First-principles data

r2SCAN+rVV10 predicts that the reaction Si-O + HBr → Si-Br + H-O of one molecule with one Si-O bond in low-k organosilicate glass (SiCOH) with a 2:3 CH3:Si ratio (Si27C18O45H54 supercell) (for one representative 1.61 Å Si–O bond, attacked Si coordinated by 4 O, leaving O by 2 Si, Si–O–Si angle 145°) (remark: not checked against measurements; the glass is a bond-switching model) has a reactant complex energy with respect to the isolated molecule and the empty glass of -0.43 eV.

rev-vdW-DF2 on r2SCAN+rVV10 geometries gives the reaction Si-N + H2 → Si-H + H-N of one molecule with one Si-N bond in amorphous SiN:H containing 20 at.% hydrogen (modeled as Si44N62H26) (single typical site: bond length 1.8 Å, Si under attack with 4 N neighbors, departing N with 3 Si neighbors and angles to the bond of 113° and 140°) (remark: not checked against measurements; the glass is a bond-switching model) a reactant complex energy with respect to the isolated molecule and the empty glass of 0.10 eV.